Computed values

The recoil ejection of F from the surface of F-bearing amorphous HfO₂, rearranged (T = 0 K, cell area A = 1.19 nm², outward recoil ⊥ surface, outermost F bound to 1 surface Hf) was studied in r2SCAN+rVV10 on r2SCAN geometries (remark: not checked against measurements; a learned potential made the glass), where its unrelaxed removal energy of neutral F (all atoms fixed) equals 7.35 eV.